Formula  Functional  Remark  Result
orthorhombic IrGe(101)/cubic GeTe(111) stack  r2SCAN+rVV10  this method failed a lab check: work of separation  work of separation per unit area 1.72 J m-2
cubic Co$_2$MnSi(110)/cubic PaIr$_3$(110) stack  r2SCAN+rVV10  -  work of separation per unit area 4.99 J m-2; shortest interatomic distance across the interface 2.45 angstrom; contact potential difference 0.22 eV
cubic Nb(110)/cubic SrTiO$_3$(100) stack  r2SCAN+rVV10  this method failed a lab check: work of separation  work of separation per unit area 2.83 J m-2
cubic PbTiO$_3$(100)/tetragonal BaTiO$_3$(100) stack  r2SCAN+rVV10  -  work of separation per unit area 2.62 J m-2; shortest interatomic distance across the interface 1.99 angstrom; interface dipole 3.10 eV
Au on AlAs(001)  DFT-r2SCAN  -  interfacial energy 0.39 J m-2
SiO$_2$(100) (I$\bar{4}$2d)/tetragonal LaCuOSe(100) heterojunction  r2SCAN+rVV10 with HSE06 band edges  -  valence band offset ΔE$_v$ (positive if lower in LaCuOSe) -3.42 eV; conduction band offset ΔE$_c$ (positive if lower in LaCuOSe) 1.78 eV
Pt(001)/K-terminated KMgF$_3$(001) (cubic perovskite structure) interface  r2SCAN+rVV10 with HSE06 band edges  -  electron injection barrier 6.14 eV
crystalline TiC on amorphous HfO2  r2SCAN with HSE06 band edges  a learned potential made the glass; doubtful  hole injection barrier 3.299 eV
tetragonal PbTiO$_3$(210)/hexagonal SrAgP(10$\bar{1}$0) heterojunction  r2SCAN+rVV10 with HSE06 band edges  -  valence band offset ΔE$_v$ (positive if lower in SrAgP) -2.55 eV; conduction band offset ΔE$_c$ (positive if lower in SrAgP) -0.63 eV
interface of Ge with In$_{0.0625}$Al$_{0.125}$Ga$_{0.8125}$P$_{0.875}$Sb$_{0.125}$, pseudomorphic on Ge(110)  HSE06 + SOC  this method failed a lab check: barrier for electrons  conduction band offset ΔE$_c$ (positive if lower in Ge) 0.297 eV
orthorhombic NiB(110)/tetragonal CaMoO$_4$(001) stack  r2SCAN+rVV10  this method failed a lab check: work of separation  work of separation per unit area 0.79 J m-2
crystalline NbVN$_2$/amorphous ZrO$_2$ stack, interfacial oxygen 7 nm⁻²  DFT-r2SCAN  a learned potential made the glass  electrode work function (WF) after interface cleavage 6.471 eV
Nb$_6$C$_5$ on ZnO(0001)  DFT-r2SCAN  -  interfacial energy -1.26 J m-2
PtGe on 4H-SiC(000$\bar{1}$)  r2SCAN with HSE06 band edges  this method failed its lab check  electron injection barrier 1.02 eV; hole injection barrier 2.12 eV
RuAl(110) on HfO2(100) (polar orthorhombic hafnia structure)  r2SCAN+rVV10 with HSE06 band edges  -  electron injection barrier 2.14 eV
AuCu on 4H-SiC(0001)  r2SCAN with HSE06 band edges  this method failed its lab check  electron injection barrier 1.67 eV; hole injection barrier 1.46 eV